Computed values

HSE06 hybrid DFT gives rhombohedral TiNb2Pt4Al (R-3m) (remark: doubtful: the cell is unstable against strain in DFT) a bulk modulus of 205 GPa.